Calculated properties

PBEsol with the coupling to phonons, with spin-orbit coupling predicts that Na4Sn [I4/m] has a Sommerfeld coefficient γ, with spin-orbit coupling of 3.26 mJ/(mol K²).
PBEsol with the coupling to phonons, with spin-orbit coupling predicts that C15 HfW2 [Fd-3m] has a Sommerfeld coefficient γ, with spin-orbit coupling of 3.54 mJ/(mol K²).